Computed values

1. In<sub>5</sub>AlGa<sub>2</sub>PAs<sub>7</sub> (Pm), -4.5% equibiaxial strain in (100): PET-MAD-S 1.6 (machine-learned potential) strain energy 40.69 meV/atom, half-trace of the in-plane stress tensor (compression negative) -5.778 GPa
2. Sc<sub>9</sub>Al<sub>3</sub>O<sub>2</sub> (P-3m1), uniaxial strain ∥ [11-20]: -2.4%: DFT-r2SCAN strain energy 5.022 meV/atom, uniaxial stress (tension positive) -3.731 GPa
3. L12 FePt3 (Pm-3m), +1.6% uniaxial strain along [111]: MEAM (force field) (remark: not the ground state) strain energy 2.678 meV/atom, uniaxial stress (tension positive) 3.757 GPa
4. Y<sub>2</sub>ScZn<sub>6</sub>Al<sub>6</sub> (Fmmm), uniaxial ε_[001] = +2.4%, ε<sub>⊥</sub> = 0: PET-OMat-S (machine-learned potential) strain energy 4.284 meV/atom, uniaxial stress (tension positive) 3.050 GPa
5. CuAl8 (I4/mmm), +2% biaxial strain in the (001) plane, other dimensions held: r2SCAN+rVV10 (remark: doubtful) strain energy 9.118 meV/atom
6. Sb<sub>2</sub>Se<sub>2</sub>Te (R-3m), uniaxial strain ∥ [0001]: -2%: rVV10 strain energy 1.362 meV/atom, uniaxial stress (tension positive) -0.734 GPa
7. MoZn (I4/mmm), -2% equibiaxial strain in (100): PET-OMAD-S (machine-learned potential) strain energy 12.18 meV/atom, half-trace of the in-plane stress tensor (compression negative) -6.978 GPa
8. Cd<sub>3</sub>Hg<sub>2</sub>ZnTe<sub>6</sub> (Cm), +3% equibiaxial strain in (001): DFT-PBEsol strain energy 12.40 meV/atom, half-trace of the in-plane stress tensor (compression negative) 2.024 GPa
9. TlSe-type InGaTe<sub>2</sub>, uniaxial strain ∥ [100]: +1%: TM strain energy 0.256 meV/atom, uniaxial stress (tension positive) 0.286 GPa
10. Ta5VCr2 (I4/mmm), +4.5% biaxial strain in the (110) plane, other dimensions held: HSEsol strain energy 84.41 meV/atom, half-trace of the in-plane stress tensor (compression negative) 18.10 GPa
11. NaTiSe<sub>4</sub> (P2<sub>1</sub>/c), +3% equibiaxial strain in (010): DFT-r2SCAN strain energy 7.385 meV/atom, half-trace of the in-plane stress tensor (compression negative) 1.531 GPa
12. NiAs-type barium oxide (P6<sub>3</sub>/mmc), -3% biaxial (10-10) strain at constant perpendicular cell length: PET-MAD-S 1.6 (machine-learned potential) strain energy 20.25 meV/atom, half-trace of the in-plane stress tensor (compression negative) -5.617 GPa
13. HfSnPt<sub>2</sub>Se<sub>8</sub> (P2/m), -0.75% equibiaxial strain in (001): rev-vdW-DF2 strain energy 1.118 meV/atom, half-trace of the in-plane stress tensor (compression negative) -0.973 GPa
14. Hf<sub>2</sub>PtNiSi<sub>4</sub> (Pm), +1.5% equibiaxial strain in (001): PET-OMat-S (machine-learned potential) strain energy 4.677 meV/atom, half-trace of the in-plane stress tensor (compression negative) 3.166 GPa
15. Hg<sub>7</sub>O<sub>3</sub>Cl<sub>2</sub> (Pbcm), -1% equibiaxial strain in (001): CHGNet 0.3.0 (machine-learned potential) strain energy -0.293 meV/atom, half-trace of the in-plane stress tensor (compression negative) -0.128 GPa
16. CdGa<sub>4</sub>Sb<sub>4</sub>S (R3m), uniaxial ε_[11-20] = +2.4%, ε<sub>⊥</sub> = 0: vdW-DF2 strain energy 3.215 meV/atom, uniaxial stress (tension positive) 1.437 GPa
17. FeNi<sub>3</sub>S<sub>4</sub> (P-43m), +1% equibiaxial strain in (001): DFT-PBEsol strain energy 1.014 meV/atom, half-trace of the in-plane stress tensor (compression negative) 1.185 GPa
18. Sn<sub>2</sub>PtTe<sub>6</sub> (P-3m1), -3.6% biaxial (10-10) strain at constant perpendicular cell length: r2SCAN+rVV10 (remark: doubtful) strain energy 23.04 meV/atom
19. LiLuS<sub>2</sub> (R-3m), -1.5% equibiaxial strain in (0001): PET-OMat-S (machine-learned potential) strain energy 4.102 meV/atom, half-trace of the in-plane stress tensor (compression negative) -2.285 GPa
20. Ag<sub>4</sub>In<sub>4</sub>Se<sub>5</sub>S<sub>3</sub> (P1), +2% biaxial (001) strain at constant perpendicular cell length: PET-OMat-S (machine-learned potential) strain energy 6.790 meV/atom, half-trace of the in-plane stress tensor (compression negative) 1.904 GPa
21. Sr<sub>3</sub>MoO<sub>6</sub> (C2/m), uniaxial strain ∥ [010]: -1.5%: DFT-PBEsol strain energy 1.320 meV/atom, uniaxial stress (tension positive) -1.816 GPa
22. Hf<sub>5</sub>Te<sub>4</sub> (I4/m), +1% biaxial (001) strain at constant perpendicular cell length: PET-MAD-S 1.6 (machine-learned potential) strain energy 2.772 meV/atom, half-trace of the in-plane stress tensor (compression negative) 1.762 GPa
23. YbCo<sub>2</sub>Ga<sub>2</sub> (I4/mmm), -3% equibiaxial strain in (001): DFT-PBEsol strain energy 9.145 meV/atom, half-trace of the in-plane stress tensor (compression negative) -2.924 GPa
24. RbTaP<sub>2</sub>O<sub>8</sub> (C2/m), uniaxial strain ∥ [001]: +1%: PET-MAD-S 1.6 (machine-learned potential) strain energy 0.148 meV/atom, uniaxial stress (tension positive) 0.297 GPa